First-principles data

B8PtTa7 (space group Pmmn) | DFT-r2SCAN | K_0 301 GPa
ScTe2 (space group P-3m1) | vdW-DF-cx | computed bandgap energy 0.00 eV
zinc-blende InP (110) | r2SCAN+rVV10 | specific surface energy 0.85 J m-2; vs experiment: surface energy = 0.86 J/m² (single crystal, (110) face, indentation bend fracture)
MoZn4In8Sn3P15O (space group Pm), (100) surface | DFT-r2SCAN | specific surface energy 0.75 J m-2
CuGaI4 (space group I-4) | DFT-HSE06 | computed bandgap energy 3.19 eV
S32V17 (space group P-3m1) | DFT-r2SCAN | ⟨γ⟩_Wulff 0.26 J m-2 | proportion of the equilibrium particle surface occupied by the dominant facet type 47 % | flatness of the Wulff construction 2.12 | elongation of the Wulff polyhedron 1 | equilibrium crystal shape (ECS) sphericity Ψ 0.85 | E_f of a 5 nm nanoparticle -1.020 eV/atom
ErNi4P2 (space group P4_2/mnm) | DFT-r2SCAN (remark: 4f moments left out) | magnetic moment 0.00 μB per atom
ordered Cd0.25Zn0.75Te (space group I-42m) | DFT-r2SCAN | formation enthalpy -0.56 eV/atom
BaFeGe3Mn4 (space group P4/mmm) | DFT-r2SCAN | surface energy of the most stable facet and termination 0.71 J m-2
BiNi7Pt24 (space group Pm-3m) | DFT-r2SCAN | volume per atom 14.8 Å3/atom
Ca3Ga2O12Te2 (space group P1) | DFT-r2SCAN | computed bandgap energy 2.41 eV
ordered Hg0.8Cd0.2Te (space group P3m1) | r2SCAN+rVV10 | mass density 7.42 g/cm3 | ΔE vs. competing phases 8 meV per atom | crystal binding energy relative to isolated atoms 1.91 eV/atom
BaCaGa2O7Zn2 (space group Pna2_1) | DFT-HSE06 | computed bandgap energy 4.04 eV
B6BaC3La2Ni6 (116) (space group I4/mmm), treated as non-magnetic | DFT-r2SCAN | specific surface energy 1.02 J m-2
Li3LaSb2 (space group P-3m1), element: Sb | r2SCAN, calibrated | ¹²¹Sb isomer shift 1.50 mm/s
C6MoSb2Ti8 (space group Cm) | DFT-PBEsol | magnetic moment 0.00 μB per atom